Calculated properties

Compound  Symmetry  Case  Method  Remark  Surface energy γ [J/m^2]
ZrNbNiP  P2_1/m, no. 11  (0 1 0) surface, 5.3 Å film  PET-OMat-S (machine-learned potential)  -  2.10
ZrNb2Mo2  Cmcm, no. 63  (0 0 1) surface, 9.3 Å film  HSE03  doubtful: it includes the strain energy of another functional's geometry  2.30